We ran DFT-PBEsol on a Sn atom occupying a Ge lattice site (site 3 of 3) in Sr2Pt3ZnGe4 (C222) (1 in 12) and found that its D(E) averaged from about 0.4 eV below to about 0.4 eV above E_F is 0.414 states/eV per atom.
We ran DFT-PBEsol on Zn substituting for Pd in PdAl5 (I4/mcm) (1 in 8) and found that its D(E) averaged from about 0.4 eV below to about 0.4 eV above E_F is 0.274 states/eV per atom.
When a W atom occupying a Ti lattice site in TiNi2ZnAl4 (C2/m) (1 in 4) is calculated with hybrid DFT (HSE06), the D(E) averaged from about 0.4 eV below to about 0.4 eV above E_F is 0.240 states/eV per atom.
We ran DFT (LDA) on a Sn atom occupying a Bi lattice site (site 2 of 2) in barium bismuth oxide (P-1) (1 in 6) and found that its D(E) averaged from about 0.4 eV below to about 0.4 eV above E_F is 0.129 states/eV per atom.
When a Ge atom occupying a Si lattice site (site 7 of 10) in Sn2Si5 (P1) (1 in 20) is calculated with DFT (LDA), the D(E) averaged from about 0.4 eV below to about 0.4 eV above E_F is 0.111 states/eV per atom.
When a N atom occupying a S lattice site in titanium monosulphide (P-6m2) (1 in 18) is calculated with DFT-PBEsol, the D(E) averaged from about 0.4 eV below to about 0.4 eV above E_F is 0.414 states/eV per atom.
When a Co atom occupying a Si lattice site (next to 3 Ge and 1 Sn) in Si2GeSn (R-3m) (1 in 16) is calculated with DFT-PBEsol, the D(E) averaged from about 0.4 eV below to about 0.4 eV above E_F is 0.186 states/eV per atom.
We ran DFT-PBEsol on the neutral O interstitial in La2Pd4InGe3 (P-4m2) (30-atom cell) and found that its D(E) averaged from about 0.4 eV below to about 0.4 eV above E_F is 0.515 states/eV per atom.
We ran DFT-PBEsol on a Cd atom occupying an Al lattice site (next to 4 Pt) in Pt2CuAl3 (P-4m2) (1 in 12) and found that its D(E) averaged from about 0.4 eV below to about 0.4 eV above E_F is 0.387 states/eV per atom.
We ran hybrid DFT (HSE06) on MgSc2Sn2 (P4/mbm) and found that its D(E) averaged from about 0.4 eV below to about 0.4 eV above E_F is 0.345 states/eV per atom.
We ran vdW-DF-cx on Sc substituting for Hf in HfTe2 (P63mc) (1 in 8) and found that its D(E) averaged from about 0.4 eV below to about 0.4 eV above E_F is 0.229 states/eV per atom.
We ran DFT-PBEsol on the neutral Ti self-interstitial in Ti10Ga3As3 (P-62m) (48-atom cell) and found that its D(E) averaged from about 0.4 eV below to about 0.4 eV above E_F is 0.777 states/eV per atom.
When Sc6PtSe5 (C2/m) is calculated with hybrid DFT (HSE06), the D(E) averaged from about 0.4 eV below to about 0.4 eV above E_F is 0.297 states/eV per atom.
When a neutral H interstitial in La2TiIr4Ge3 (P-4m2) (30-atom cell) is calculated with SCAN+rVV10, the D(E) averaged from about 0.4 eV below to about 0.4 eV above E_F is 0.632 states/eV per atom.
We ran optPBE-vdW on ScZr3Pd12 (P4/mmm) and found that its D(E) averaged from about 0.4 eV below to about 0.4 eV above E_F is 0.108 states/eV per atom.
We ran MS2 on a Ga atom occupying a Si lattice site (10-fold site) in Co2AuSi4 (R-3m) (1 in 16) and found that its D(E) averaged from about 0.4 eV below to about 0.4 eV above E_F is 0.378 states/eV per atom.
When a Re atom occupying a Hf lattice site in NaCl-type hafnium(IV) carbide (1 in 16) is calculated with optB88-vdW, the D(E) averaged from about 0.4 eV below to about 0.4 eV above E_F is 0.271 states/eV per atom.
When Sc2ZrCo3 (P4/mmm) is calculated with r²SCAN+rVV10, the D(E) averaged from about 0.4 eV below to about 0.4 eV above E_F is 0.399 states/eV per atom, the spin polarisation near the Fermi level is 37.61 % and the maximum local spin moment is 1.189 μ_B.
When a Ti atom occupying an Au lattice site in fluorite-type AuIn2 (1 in 8) is calculated with MS-PBEl, the D(E) averaged from about 0.4 eV below to about 0.4 eV above E_F is 0.430 states/eV per atom.
When Zr6Al2P (P-62m) is calculated with DFT-PBEsol, the D(E) averaged from about 0.4 eV below to about 0.4 eV above E_F is 1.011 states/eV per atom, the G_H is 57.36 GPa, the isotropic Young's modulus in the Voigt–Reuss–Hill (VRH) scheme is 148.4 GPa, the stiffness matrix element C11 is 198.8 GPa, the stiffness matrix element C12 is 74.45 GPa and the stiffness matrix element C13 is 90.14 GPa.
We ran hybrid DFT (HSE06) on Ir substituting for Mo in MoN (P3m1) (1 in 18) and found that its D(E) averaged from about 0.4 eV below to about 0.4 eV above E_F is 0.378 states/eV per atom.
When a Ta atom occupying a Ti lattice site in Hf3Ti2C5 (C2/m) (1 in 6) is calculated with hybrid DFT (HSE06), the D(E) averaged from about 0.4 eV below to about 0.4 eV above E_F is 0.111 states/eV per atom.
When a neutral N vacancy in Zr3N2 (R-3c) (30-atom cell) is calculated with LAK, the D(E) averaged from about 0.4 eV below to about 0.4 eV above E_F is 0.521 states/eV per atom.
When Ba3RuPd4Au4 (P2) is calculated with DFT-PBEsol, the D(E) averaged from about 0.4 eV below to about 0.4 eV above E_F is 0.623 states/eV per atom.
We ran DFT (LDA) on lacunar spinel Nb4GaS8 and found that its D(E) averaged from about 0.4 eV below to about 0.4 eV above E_F is 0.496 states/eV per atom.
When a neutral In-on-Ir antisite (14-fold site) in Ir3RhIn4 (I4/mmm) (32-atom cell) is calculated with DFT (r2SCAN), the D(E) averaged from about 0.4 eV below to about 0.4 eV above E_F is 0.495 states/eV per atom.
When I substituting for Te in GaSiTe4 (I-4) (1 in 20) is calculated with vdW-DF2, the D(E) averaged from about 0.4 eV below to about 0.4 eV above E_F is 0.608 states/eV per atom.
We ran DFT-PBEsol on Zr3RhCu2Al3 (P-62m) and found that its D(E) averaged from about 0.4 eV below to about 0.4 eV above E_F is 0.767 states/eV per atom, its G_H is 68.13 GPa, its isotropic Young's modulus in the Voigt–Reuss–Hill (VRH) scheme is 176.1 GPa, its stiffness matrix element C11 is 219.8 GPa, its stiffness matrix element C12 is 86.37 GPa and its stiffness matrix element C13 is 117.5 GPa.
When a neutral Cu vacancy in Hf4PdCu (Cmmm) (36-atom cell) is calculated with DFT-PBEsol, the D(E) averaged from about 0.4 eV below to about 0.4 eV above E_F is 0.664 states/eV per atom.
We ran r²SCAN-L on a neutral P vacancy (site 2 of 4) in HfZr3P4 (P3m1) (32-atom cell) and found that its D(E) averaged from about 0.4 eV below to about 0.4 eV above E_F is 0.378 states/eV per atom.
We ran DFT (r2SCAN) on a neutral Mn-on-Co antisite in Mn4Co3 (R-3) (28-atom cell) and found that its D(E) averaged from about 0.4 eV below to about 0.4 eV above E_F is 0.801 states/eV per atom, its spin polarisation near the Fermi level is 49.13 %, its net spin magnetisation per cell is 68.91 μ_B and its maximum local spin moment is 3.647 μ_B.
When a Sb atom occupying a Si lattice site (site 2 of 4) in Mo3Si4C7 (R3m) (8.33% Sb) is calculated with r²SCAN-L, the D(E) averaged from about 0.4 eV below to about 0.4 eV above E_F is 0.362 states/eV per atom.